## cubic MgZn₃Se₄ (P4̄3m, no. 215), scandium at the magnesium position (Sc_Mg), alloy with an ordered atomic arrangement
HSE06 results
shortest Sc–Se bond length, q = +1: 2.57 Å
magnitude of the Sc displacement from its lattice site for defect charge +1: 0.01 Å